{"formula": "TiPt2S3Se3", "sg": "P3m1", "case": "biaxially strained by -3% in the (0001) plane", "xc": "r2SCAN+rVV10", "average DOS within approximately ±0.2 eV of the Fermi level [states/eV per atom]": 0.077}
{"formula": "KNaLiSb (potassium sodium lithium antimonide)", "sg": "R3m", "xc": "PET-OMat-S (machine-learned potential)", "G_Hill [GPa]": 9.19, "E_Hill [GPa]": 22.29, "elastic stiffness coefficient c11 [GPa]": 40.25, "elastic stiffness coefficient c12 [GPa]": 8.34, "elastic stiffness coefficient c13 [GPa]": 3.10, "elastic stiffness coefficient c33 [GPa]": 17.74}
{"formula": "K5AgO2Po", "sg": "P4/mmm", "xc": "LDA", "remark": "doubtful", "electron effective mass [m₀]": 0.97}
{"formula": "SnPb3Te4 (tin lead telluride)", "sg": "Pm-3m", "xc": "rVV10+SOC", "E_f [eV per atom]": -0.31}
{"formula": "GeSi3C6", "sg": "Cm", "case": "at a pressure of 10 GPa", "xc": "r²SCAN", "average DOS within approximately ±0.2 eV of the Fermi level [states/eV per atom]": 0.139}
{"formula": "LuTiNO2", "sg": "I212121", "case": "in the LaTiNO2 lattice", "xc": "r²SCAN", "computed direct gap E_g,dir [eV]": 1.918}
{"formula": "β-Si3N4", "case": "-2.25% [11-20] uniaxial strain", "xc": "r2SCANh", "computed direct gap E_g,dir [eV]": 5.940, "experimental value": "unstrained Si3N4 (c (cubic), Fd-3m): band gap = 4.8 eV"}
{"formula": "Pd2Tl3 intermetallic", "sg": "P-3m1", "xc": "SCAN", "remark": "doubtful: it includes the strain energy of another functional's geometry", "E_f [eV per atom]": -0.17}
{"formula": "HfZrTiO6 (hafnium zirconium titanium oxide)", "sg": "P3m1", "xc": "HSE06+D3(BJ)", "E_f [eV per atom]": -3.17}
{"formula": "TaW2Cr", "sg": "Imm2", "xc": "AM05", "average DOS within approximately ±0.2 eV of the Fermi level [states/eV per atom]": 0.421, "Fermi-surface average of v_F [10⁵ m/s]": 6.737}
{"formula": "MgC2", "sg": "P42/mnm", "case": "+0.5% biaxial strain in the (001) plane", "xc": "r²SCAN", "E_strain [meV/atom]": 0.444, "half-trace of the in-plane stress tensor (compression negative) [GPa]": 1.101}
{"formula": "Hg2Cd3S5 (mercury cadmium sulfide)", "sg": "R3m", "xc": "HSE", "computed direct gap E_g,dir [eV]": 1.230}